Calculated properties

Crystal & Space group & Case & Method & Result & experimental value \\
\hline
ordered Ge₀.₁₂₅Si₀.₈₇₅ & Amm2 & - & GFN1-xTB (tight binding) & average volume per atom 22.3 Å3/atom & - \\
purple plague (AuAl2) & Fm-3m & - & LDA (VWN)+SOC & electronic density of states near the Fermi level (within about 0.2 eV) 0.296 states/eV per atom; mean Fermi speed 10.28 10⁵ m/s & - \\
C₆MoTa₂V₃ & P3m1 & - & PET-OMAD-S (machine-learned potential) & bulk modulus K 301 GPa & - \\
lonsdaleite Si & - & uniaxial strain ε = +1.6% along [0001] & DFT-r2SCAN & lattice parameter along the a axis 3.821 Å; unit-cell parameter c 6.438 Å; D_calc 2.292 g cm⁻³; avg. NN distance rNN 2.355 Å; shortest Si nearest-neighbour distance 2.355 Å; distance from silicon to the furthest atom in its first coordination sphere 2.394 Å & unstrained Si (cubic, Fd-3m): density = 2.33 g/cm³ (298 K); unstrained Si (δ-Si, α-La type, P63/mmc): a = 3.8, c = 6.28 Å (decompressed from β-Si) \\
ordered In₀.₇₅Ga₀.₂₅P & R3m & uniaxial strain ε = -1.5% along [0001] & MACE-MPA-0 (machine-learned potential) & elastic strain energy 1.869 meV per atom; tension-positive uniaxial stress -1.574 GPa & - \\
La₂NbO₈V & I4̄ & - & DFT-PBEsol & average volume per atom 13.6 Å3/atom & - \\
HfO₈TaTi₂ & Cmmm & - & DFT-PBE & magnetic moment per atom 0.08 Bohr magnetons per atom & - \\
AlCr₄CuS₈ & F4̄3m & - & DFT-r2SCAN & magnetic moment per atom 0.86 Bohr magnetons per atom & - \\